Calculated properties

compound & case & theory & remark & adsorption free energy in the harmonic approximation at 200 °C and 10 Pa [eV] & adsorption free energy in the harmonic approximation at 300 °C and 10 Pa [eV] & adsorption free energy in the harmonic approximation at 400 °C and 10 Pa [eV] \\
\hline
SiHCl3 adsorbed on Mo(321) & - & r2SCAN+rVV10//rev-vdW-DF2 & the same calculation in rev-vdW-DF2 missed its lab check on binding energies; some starts fell apart, so it may be short-lived & 0.19 & 0.43 & 0.66 \\
N2 adsorbed on Ru(10-15) & - & r2SCAN+rVV10//rev-vdW-DF2 & the same calculation in rev-vdW-DF2 missed its lab check on binding energies & 0.01 & 0.26 & 0.51 \\
adsorbed Si2Cl6 on Si-terminated NiSi2(111) & - & rev-vdW-DF2 & this method missed its lab check on binding energies & 0.82 & 1.08 & 1.33 \\
Al(CH3)F2 adsorbed on the Rh (211) facet & - & rev-vdW-DF2 & this method missed its lab check on binding energies; some starts fell apart, so it may be short-lived & -0.59 & -0.33 & -0.08 \\
Al(CH2CHCH2)(C2H5)2 adsorbed on RhAl(110) exposing both Al and Rh atoms & - & optB88-vdW//rev-vdW-DF2 & the same calculation in rev-vdW-DF2 missed its lab check on binding energies & -0.71 & -0.39 & -0.08 \\
Al(N(CH3)2)2(acac) adsorbed on Al-terminated RuAl(100) & acac: acetylacetonate & optB88-vdW//rev-vdW-DF2 & the same calculation in rev-vdW-DF2 missed its lab check on binding energies & -1.88 & -1.51 & -1.16 \\
Al(hfac)I2 adsorbed on Al-terminated θ-CuAl2(001) & hfac: hexafluoroacetylacetonate & r2SCAN+rVV10//rev-vdW-DF2 & the same calculation in rev-vdW-DF2 missed its lab check on binding energies; an adsorbate has partly split; some starts fell apart, so it may be short-lived & -1.61 & -1.30 & -0.99 \\
N2O adsorbed on the Cu (111) facet & - & r2SCAN+rVV10//rev-vdW-DF2 & the same calculation in rev-vdW-DF2 missed its lab check on binding energies & 0.75 & 0.94 & 1.13 \\
AlI adsorbed on Al-terminated Al3Ti(110) & - & r2SCAN+rVV10//rev-vdW-DF2 & the same calculation in rev-vdW-DF2 missed its lab check on binding energies & -1.41 & -1.17 & -0.93 \\
WF5 on tetragonal WSi2(112) with Si termination & - & RPBE//rev-vdW-DF2 & the same calculation in rev-vdW-DF2 missed its lab check on binding energies; some starts fell apart, so it may be short-lived & 0.08 & 0.38 & 0.68 \\
cyclo[CH(SiCl3)CHCHCHCH] adsorbed on Si-terminated hexagonal MoSi2(10-11) & - & rev-vdW-DF2 & this method missed its lab check on binding energies & 0.09 & 0.39 & 0.69 \\
cyclo[C(CH2CH3)CH2CH2CH2CH] adsorbed on Ir(211) & - & RPBE//rev-vdW-DF2 & the same calculation in rev-vdW-DF2 missed its lab check on binding energies & 0.55 & 0.84 & 1.12 \\
C2H2 adsorbed on Al3Sc(111) exposing both Al and Sc atoms & - & RPBE//rev-vdW-DF2 & the same calculation in rev-vdW-DF2 missed its lab check on binding energies & -0.48 & -0.22 & 0.03 \\
surface-bound Al(CH3CH(CH2)CH3)2(Me-amd) on CoAl(110) terminated by both aluminum and cobalt atoms & Me-amd: N,N'-dimethylacetamidinate & optB88-vdW//rev-vdW-DF2 & the same calculation in rev-vdW-DF2 missed its lab check on binding energies; the program warned about an electronic state & -0.47 & -0.10 & 0.26 \\
(CH3)2NNH2 adsorbed on the Mo/N-terminated (001) surface of β-Mo2N & - & optB88-vdW//rev-vdW-DF2 & the same calculation in rev-vdW-DF2 missed its lab check on binding energies & -0.49 & -0.22 & 0.06 \\
Ni(iPr-dad)2 adsorbed on Ni(111) & iPr-dad: 1,4-diisopropyl-1,4-diazabutadiene & rev-vdW-DF2 & this method missed its lab check on binding energies & -0.54 & -0.21 & 0.13 \\
SiCl4 adsorbed on NiSi(111) exposing both Ni and Si atoms & - & rev-vdW-DF2 & this method missed its lab check on binding energies & 0.77 & 1.00 & 1.22 \\
AlF3 adsorbed on NiAl(110) exposing both Al and Ni atoms & - & RPBE//rev-vdW-DF2 & the same calculation in rev-vdW-DF2 missed its lab check on binding energies & 0.06 & 0.32 & 0.57 \\
CH3CHCH2 adsorbed on Ni-terminated δ-Ni2Si(100) (axes b < a < c) & - & RPBE//rev-vdW-DF2 & the same calculation in rev-vdW-DF2 missed its lab check on binding energies & 0.66 & 0.91 & 1.16 \\
adsorbed Al(CH3)3 on Al-terminated Al3Ta(110) & - & rev-vdW-DF2 & this method missed its lab check on binding energies; some starts fell apart, so it may be short-lived & 0.24 & 0.52 & 0.80 \\
adsorbed MoI3 on Si-terminated Mo5Si3(110) & - & optB88-vdW//rev-vdW-DF2 & the same calculation in rev-vdW-DF2 missed its lab check on binding energies & -4.11 & -3.80 & -3.49 \\
SiH2F2 adsorbed on the Si-terminated C54 TiSi2(111) surface & - & optB88-vdW//rev-vdW-DF2 & the same calculation in rev-vdW-DF2 missed its lab check on binding energies; some starts fell apart, so it may be short-lived & 0.81 & 1.05 & 1.29 \\
surface ring cyclo[C(CH2CH3)(SiI3)CHCHCHCH] on Si-terminated IrSi(011) (in the setting with b < a < c) & - & r2SCAN+rVV10//rev-vdW-DF2 & the same calculation in rev-vdW-DF2 missed its lab check on binding energies & -0.63 & -0.28 & 0.06 \\
cyclo[CH(SiCl3)CHCHCHCH] adsorbed on Si-terminated ZrSi2(021) (axes c < a < b) & - & optB88-vdW//rev-vdW-DF2 & the same calculation in rev-vdW-DF2 missed its lab check on binding energies & -0.03 & 0.28 & 0.58 \\
AlCpCl2 adsorbed on Al/Ir-terminated IrAl(110) & - & optB88-vdW//rev-vdW-DF2 & the same calculation in rev-vdW-DF2 missed its lab check on binding energies & -1.41 & -1.10 & -0.79 \\
SiCl3OC(CH3)(CHC(CH3)(O))* on mixed Co/Si-terminated CoSi2(110) & - & optB88-vdW//rev-vdW-DF2 & the same calculation in rev-vdW-DF2 missed its lab check on binding energies; a lower, chelated state may have been missed & -0.37 & -0.04 & 0.28 \\
SiH2F2 on MnP-type RhSi(011), Si-terminated, in the b < a < c axis setting & - & rev-vdW-DF2 & this method missed its lab check on binding energies; some starts fell apart, so it may be short-lived & 0.63 & 0.87 & 1.10 \\
adsorbed SiH3Cl on Si-terminated NbSi2(10-12) & - & rev-vdW-DF2 & this method missed its lab check on binding energies; some starts fell apart, so it may be short-lived & 0.21 & 0.46 & 0.71 \\
AlBr2I on Al-terminated γ-TiAl(110) & - & RPBE//rev-vdW-DF2 & the same calculation in rev-vdW-DF2 missed its lab check on binding energies & 0.08 & 0.35 & 0.62 \\
adsorbed Ta(CH3)3Cl2 on Si-terminated TaSi2(10-12) & - & optB88-vdW//rev-vdW-DF2 & the same calculation in rev-vdW-DF2 missed its lab check on binding energies & 0.68 & 1.03 & 1.39 \\
CpH adsorbed on Si-terminated PtSi(011) (axes b < a < c) & - & optB88-vdW//rev-vdW-DF2 & the same calculation in rev-vdW-DF2 missed its lab check on binding energies & -0.75 & -0.46 & -0.18 \\